Calculated properties

monoclinic barium niobium oxide Ba2Nb2O7 (C2/m, monoclinic) by derived from HSE06, and from the study of self-trapping (r2SCAN, with the carrier's self-interaction removed), with any spin-orbit correction -> calculated band gap (including any spin-orbit correction) minus the self-trapped electron level depth 3.97 eV
trigonal SrGeTeO6 (P312, trigonal) by derived from HSE06, and from the study of self-trapping (r2SCAN, with the carrier's self-interaction removed), with any spin-orbit correction -> calculated band gap (including any spin-orbit correction) minus the self-trapped electron level depth 3.28 eV
monoclinic strontium copper oxide Sr4Cu2O7 (P21/c, monoclinic) by derived from HSE06, and from the study of self-trapping (r2SCAN, with the carrier's self-interaction removed), with any spin-orbit correction -> calculated band gap (including any spin-orbit correction) minus the self-trapped electron level depth 1.78 eV
hexagonal barium strontium niobium oxide Ba3SrNb2O9 (P63/m, hexagonal) by derived from HSE06, and from the study of self-trapping (r2SCAN, with the carrier's self-interaction removed), with any spin-orbit correction -> calculated band gap (including any spin-orbit correction) minus the self-trapped electron level depth 3.25 eV